Pm on the Ga site (Pm_Ga) in monoclinic Al2GaAs3 [Cc] (at the defect's most favorable μ limit) was studied in r²SCAN with HSE06 band edges, where its defect formation energy at the valence band maximum (q = +1) equals 2.78 eV, its defect formation energy at the valence band maximum (q = 0) equals 2.56 eV, its defect formation energy at the valence band maximum (q = -1) equals 4.87 eV and its defect formation energy at the valence band maximum (q = -2) equals 7.43 eV.